DFT results

Compound, Symmetry, Case, Method, Computed band gap Eg [eV]
(010)-oriented orthorhombic AgCuAu2Sn2 surface, No. 67, 19.9 Å slab, HSEsol, 0.0
rhombohedral Ca4Ag2AuBi, No. 166, -, r2SCAN+D3(BJ), 0.0